Simulation summary

| compound | space group | theory | result |
|---|---|---|---|
| stannite Cu2HgGeS4 | - | a learned potential, on slabs that it relaxed and DFT didn't | average surface energy of the equilibrium crystal shape from slabs relaxed with a machine-learned potential rather than DFT 0.56 J m⁻²; Wulff area fraction of the main facet family from slabs relaxed with a machine-learning potential but not with DFT 57 %; flatness of the Wulff polyhedron based on surface slabs relaxed only with a machine-learned force field 1.35; elongation of the Wulff construction from slabs optimized with a machine learning interatomic potential but not with DFT 1; sphericity of the equilibrium crystal shape from slabs relaxed with a machine-learning potential rather than DFT 0.90 |
| Ba5OS4 | I4 | DFT (r2SCAN) | incompressibility 43 GPa |